First-principles data

Crystal & Functional & Nearest-neighbor Mo distance at the lowest-energy site [angstrom] & Height above the topmost atom of the clean surface at the most stable adsorption site [angstrom] & net Bader charge at the lowest-energy adsorption site [e] & Adatom local spin magnetic moment, magnitude, by Hirshfeld analysis at the energetically most favorable site [Bohr magnetons] \\
\hline
one adsorbed Ta atom on a (110)-oriented Mo substrate compressed by 1.5% along both in-plane directions & r2SCAN+rVV10 & 2.49 & 1.92 & 0.27 & 0.00 \\